DFT results

Formula  Case  Theory  Remark  Result
a Si dangling bond (backed by two C and one N) with Al in place of the Si near the interface of nitrided SiO2 on 4H-SiC(11-20)  0.7 Å into the 4H-SiC from interface 2  DFT (r2SCAN)  one site in one model; not checked against measurements  passivation reaction energy (negative if exothermic) exchanging atoms with fcc Al and Si (Fermi level at mid-gap of 4H-SiC) -1.10 eV
Si dangling bond (backed by two O and one Si) with Al in place of the Si near the interface of SiO2 on Si(110)  d_int = 1.4 Å (in a-SiO2, from interface #1)  hybrid DFT (HSE06)  one site in one model; a hybrid's energy for a metal is a doubtful reference; not checked against measurements  passivation reaction energy (negative if exothermic) exchanging atoms with fcc Al and Si (Fermi level at mid-gap of Si) -1.47 eV